DFT results

We ran r2SCAN+rVV10 on PdSr3 (Cmcm) and found that its width of hyperbolic range is 0.00 eV and its mean interband ε2 from 800 to 2500 nm is 33.
When Cd2PtCa (Pnma) is calculated with r²SCAN, the width of hyperbolic range is 0.00 eV and the mean interband ε2 from 800 to 2500 nm is 38.
We ran r²SCAN on PtZr2Hf (Imm2) and found that its width of hyperbolic range is 0.00 eV and its mean interband ε2 from 800 to 2500 nm is 56.
We ran r²SCAN on Sc2Y (R-3m) and found that its width of hyperbolic range is 0.00 eV and its mean interband ε2 from 800 to 2500 nm is 33.
When InAuTi4 (Cmmm) is calculated with r²SCAN, the width of hyperbolic range is 0.00 eV and the mean interband ε2 from 800 to 2500 nm is 41.
When Sn5Pt (I4/mcm) is calculated with r²SCAN, the width of hyperbolic range is 0.00 eV and the mean interband ε2 from 800 to 2500 nm is 69.
We ran r2SCAN+rVV10 on SnAsN (P21/c) and found that its width of hyperbolic range is 1.18 eV and its mean interband ε2 from 800 to 2500 nm is 1.6.
When NbTa14Zr (Cmmm) is calculated with r²SCAN, the width of hyperbolic range is 0.00 eV and the mean interband ε2 from 800 to 2500 nm is 15.
We ran r²SCAN on TiCo6Al (P4/mmm) and found that its width of hyperbolic range is 0.00 eV and its mean interband ε2 from 800 to 2500 nm is 49.
When Sn3Ni12V (P4/mmm) is calculated with r²SCAN, the width of hyperbolic range is 0.00 eV and the mean interband ε2 from 800 to 2500 nm is 66.
When GaCa2Ge3 (Fmmm) is calculated with r²SCAN, the width of hyperbolic range is 0.00 eV and the mean interband ε2 from 800 to 2500 nm is 25.
We ran r²SCAN on Zn2MgY3 (P4/mmm) and found that its width of hyperbolic range is 0.00 eV and its mean interband ε2 from 800 to 2500 nm is 28.
When Nb4C3N (P2/c) is calculated with r²SCAN, the width of hyperbolic range is 0.00 eV and the mean interband ε2 from 800 to 2500 nm is 53.
When AuPd2Sc2 (P4/mbm) is calculated with r²SCAN, the width of hyperbolic range is 0.00 eV and the mean interband ε2 from 800 to 2500 nm is 32.
When Y4Ru3Au (P4/mmm) is calculated with r²SCAN, the width of hyperbolic range is 0.00 eV and the mean interband ε2 from 800 to 2500 nm is 34.
When Bi2In8Zn (Immm) is calculated with r²SCAN, the width of hyperbolic range is 0.00 eV and the mean interband ε2 from 800 to 2500 nm is 90.
When Al2Ga4Ag2Mg3 (P-3m1) is calculated with r²SCAN, the width of hyperbolic range is 0.00 eV and the mean interband ε2 from 800 to 2500 nm is 41.
When ZnAuBa (C2/m) is calculated with r²SCAN, the width of hyperbolic range is 0.00 eV and the mean interband ε2 from 800 to 2500 nm is 35.
When Al2Ni2Mg (P4/mbm) is calculated with r²SCAN, the width of hyperbolic range is 0.00 eV and the mean interband ε2 from 800 to 2500 nm is 29.
We ran r²SCAN on Sn4Ti8ON3 (P-3m1) and found that its width of hyperbolic range is 0.00 eV and its mean interband ε2 from 800 to 2500 nm is 34.
When Co3Fe5 (P4/mmm) is calculated with r²SCAN, the width of hyperbolic range is 0.00 eV and the mean interband ε2 from 800 to 2500 nm is 19.
We ran r²SCAN on Ca4PdZn3 (Pmm2) and found that its width of hyperbolic range is 0.00 eV and its mean interband ε2 from 800 to 2500 nm is 32.
When InRh3Ca2 (R-3m) is calculated with r²SCAN, the width of hyperbolic range is 0.00 eV and the mean interband ε2 from 800 to 2500 nm is 44.
We ran r²SCAN on Pt2Ca2Si (Fdd2) and found that its width of hyperbolic range is 0.00 eV and its mean interband ε2 from 800 to 2500 nm is 36.
When Zn3CuPt4Ba2 (P-4m2) is calculated with r²SCAN, the width of hyperbolic range is 0.00 eV and the mean interband ε2 from 800 to 2500 nm is 38.
When SnIn6Mg5 (Immm) is calculated with r²SCAN, the width of hyperbolic range is 0.00 eV and the mean interband ε2 from 800 to 2500 nm is 74.
When Cu2SF (R-3m) is calculated with r²SCAN, the width of hyperbolic range is 0.23 eV and the mean interband ε2 from 800 to 2500 nm is 7.4.
We ran r²SCAN on Ag5Y4Ba (P4/mmm) and found that its width of hyperbolic range is 0.00 eV and its mean interband ε2 from 800 to 2500 nm is 27.
We ran r²SCAN on MoTa6 (R-3m) and found that its width of hyperbolic range is 0.00 eV and its mean interband ε2 from 800 to 2500 nm is 27.
When Ag3ScY2 (P4/mmm) is calculated with r²SCAN, the width of hyperbolic range is 0.00 eV and the mean interband ε2 from 800 to 2500 nm is 28.
We ran r²SCAN on Al2Ni2Y (P4/nmm) and found that its width of hyperbolic range is 0.00 eV and its mean interband ε2 from 800 to 2500 nm is 30.
When Sn5Ag6Ca3 (Immm) is calculated with r²SCAN, the width of hyperbolic range is 0.00 eV and the mean interband ε2 from 800 to 2500 nm is 25.